Mo4ZnGeC2 (space group P-6m2, hexagonal); r2SCAN; plasma energy: 4.51 eV; rms Fermi velocity ⟨v_F²⟩^(1/2): 4.76 ×10⁵ m/s; electrical resistivity times electron MFP: 11.9 ×10⁻¹⁶ Ω m²; minimum plasma frequency: 1.80 eV; ω_p,max: 5.37 eV; electrical resistivity times electron mean free path (ρ·λ) for transport along the best axis: 8.43 ×10⁻¹⁶ Ω m²